First-principles data

amorphous InGaZnO4 of low density (5.53 g/cm³), O atom (bonded to 2 In, 1 Ga and 1 Zn at 1.84 to 2.38 Å), defect-free, quenched sample 7
functional: HSE06 on r²SCAN geometries
remark: such values missed their lab check; a learned potential made the glass
NQCC C_Q for ¹⁷O: -2.70 MHz